First-principles data

compound; case; functional; remark; result
a-ZrO2; reaction Zr-O + CH3OH → Zr-OCH3 + H-O of one molecule with one Zr-O bond, in the product structure for one 2.01 Å bond of the attacked ZrO7 unit, selected for low transition-state energy, the leaving O bridging 2 Zr at an angle of 150°; r2SCAN+rVV10; "a learned potential made the glass; other bonds change too; the molecule falls apart with no barrier"; "interatomic distance from the attacked Zr center to the leaving-group O 4.05 Å; Zr–O distance (attacked atom to the molecule's O) 2.31 Å; separation of the migrating hydrogen from the molecule-derived oxygen 2.09 Å; d(O_leaving–H_transferred) 0.97 Å"
a-Zr2Al2O7; reaction Zr-O + HCl → Zr-Cl + H-O of one molecule with one Zr-O bond, typical Zr–O bond of 2.32 Å, with 8 O around the attacked Zr and 2 Al plus 2 Zr on the leaving O, at angles of 95°, 97° and 107° to the bond, after reaction; r2SCAN+rVV10; "a learned potential made the glass; other bonds change too; the molecule falls apart with no barrier; the attacked bond doesn't fully break"; "interatomic distance from the attacked Zr center to the leaving-group O 2.24 Å; Zr–Cl distance (attacked atom to the molecule's Cl) 2.73 Å; separation of the migrating hydrogen from the molecule-derived chlorine 3.59 Å; d(O_leaving–H_transferred) 1.00 Å"